Computed values

PBE+D2 run on Mn3Sn, (0001)-cut slab, ~8 Å thick finished: electronic density of states near the Fermi level (within about 0.2 eV) = 1.075 states/eV per atom, spin polarization near E_F = -4.54 %, largest atomic spin magnetic moment = 2.656 Bohr magnetons
GGA-PBEsol run on TiNiSi2(100) surface (No. 59), d_slab = 7.7 Å finished: surface energy = 1.5 J m⁻²